Computed values

GeSiO4 [Cmmm], under +2.25% shear between [001] and [100] / PBEsol / wavenumber of the lowest-lying optical phonon at the Brillouin zone centre (negative if imaginary) 178.7 cm-1
cubic SrSnO3 [Pm-3m], -2% [111] uniaxial strain / LDA / average electron effective mass 0.18 m_0